First-principles data

Q: What does r2SCAN+rVV10 give for a film of orthorhombic yttrium fluoride (010) on cubic potassium selenide (110)?
A: The interface separation energy is 0.36 J/m², the shortest interatomic distance across the interface is 2.56 Å and the interface dipole is 0.88 eV.

Task: estimate the r2SCAN+rVV10 result for a film of rhombohedral zirconium dichloride (0001) on rhombohedral NaInSe2 (10-14).
Answer: interface separation energy 0.24 J/m², shortest interatomic distance across the interface 3.57 Å and interface dipole -0.17 eV

Q: What does r2SCAN+rVV10 give for R-3m CuInO2(01-12) on F-43m InAs(110)?
A: The interface separation energy is 1.11 J/m², the shortest interatomic distance across the interface is 2.25 Å and the interface dipole is -0.19 eV.

Task: estimate the r2SCAN+rVV10 result for a film of hexagonal palladium monotelluride (10-10) on cubic FeCo (110).
Answer: interface separation energy 2.02 J/m², shortest interatomic distance across the interface 2.52 Å and contact potential difference Φ(PdTe) − Φ(FeCo) -0.04 eV

Task: estimate the r2SCAN+rVV10 result for a film of hexagonal AuSn (10-11) on tetragonal molybdenum disilicide (001).
Answer: interface separation energy 2.05 J/m², shortest interatomic distance across the interface 2.48 Å and contact potential difference Φ(AuSn) − Φ(MoSi2) 0.04 eV

Task: estimate the r2SCAN+rVV10 result for a film of cubic niobium carbide (100) on hexagonal thulium (0001).
Answer: interface separation energy 3.08 J/m², shortest interatomic distance across the interface 2.38 Å and contact potential difference Φ(NbC) − Φ(Tm) 0.24 eV

Task: estimate the r2SCAN+rVV10 result for a film of monoclinic indium disilicate (110) on orthorhombic Sr3P4 (100).
Answer: interface separation energy 1.29 J/m², shortest interatomic distance across the interface 1.65 Å and interface dipole 1.00 eV

Task: estimate the r2SCAN+rVV10 result for a film of tetragonal K2MgH4 (001) on orthorhombic barium cerate (010).
Answer: interface separation energy 0.42 J/m², shortest interatomic distance across the interface 2.66 Å and interface dipole -0.10 eV

Q: What does r2SCAN+rVV10 give for the Al-ended Ti2AlN (0001)/lead (111) interface?
A: The work of interfacial separation per unit area is 1.33 J/m², the Wad (capped at 2γ_metal) is 0.93 J/m², the equilibrium contact angle is 0 deg and the interfacial spacing d is 2.56 Å.

Q: What does r2SCAN+rVV10 give for a film of cubic gallium phosphide (111)B on rhombohedral yttrium iodide (0001)?
A: The interface separation energy is 0.25 J/m², the shortest interatomic distance across the interface is 2.91 Å and the interface dipole is 0.86 eV.

Q: What does r2SCAN+rVV10 give for the nickel monosilicide (011)/indium (101) interface?
A: The work of interfacial separation per unit area is 1.69 J/m², the Wad (capped at 2γ_metal) is 1.03 J/m², the equilibrium contact angle is 0 deg and the interfacial spacing d is 2.05 Å.

Task: estimate the r2SCAN+rVV10 result for a film of orthorhombic barium titanate (010) on tetragonal AlInP2 (100) [zincblende (110)].
Answer: interface separation energy 1.66 J/m², shortest interatomic distance across the interface 1.83 Å and interface dipole -2.42 eV

Q: What does r2SCAN+rVV10 give for the magnesium titanate (10−14)/thallium (0001) interface (remark: this method failed a lab check: a work of adhesion's change between two substrates)?
A: The work of interfacial separation per unit area is 0.47 J/m², the Wad (capped at 2γ_metal) is 0.47 J/m² and the equilibrium contact angle is 90 deg.

Task: estimate the r2SCAN+rVV10 result for the dinickel boride (101)/titanium aluminide (101) interface (remark: this method failed its lab check).
Answer: work of interfacial separation per unit area 4.55 J/m², Wad (capped at 2γ_metal) 4.09 J/m² and equilibrium contact angle 0 deg

Task: estimate the r2SCAN+rVV10 result for the cadmium fluoride (111)/tungsten (110) interface (remark: this method failed a lab check: a work of adhesion's change between two substrates).
Answer: work of interfacial separation per unit area 1.35 J/m², Wad (capped at 2γ_metal) 1.35 J/m² and equilibrium contact angle 131 deg

Task: estimate the r2SCAN+rVV10 result for Fm-3m Cs2GeF6(110) on Pm-3m CsAu(110).
Answer: interface separation energy 0.37 J/m², shortest interatomic distance across the interface 3.16 Å and interface dipole 0.18 eV